First-principles data

When a surface Cu atom (bonded to 9 Cu, and to C of the adsorbate; 0.1 Å above the adsorbate-free surface's top heavy atom; one of 6 alike) beside the adsorbed product of the step W(CO)5* → W(CO)4* + CO* (earlier: W(CO)6 dissociates at its bond to CO) on uncovered (111) face of copper (1.14 nm⁻² coverage) is calculated with r2SCAN ΔSCF on r2SCAN+rVV10 geometries (remark: its lab check passed, but had no case like this; the product may have lower forms), the Cu 2p3/2 BE (vs. EF, one-point calibration to experiment) is 932.97 eV, the Cu 2p3/2 BE shift from the substrate signal is 0.17 eV, the initial-state component of the Cu 2p3/2 binding energy shift with respect to the substrate line is 0.19 eV and the Cu 2p3/2 final-state shift vs. the substrate line is -0.02 eV.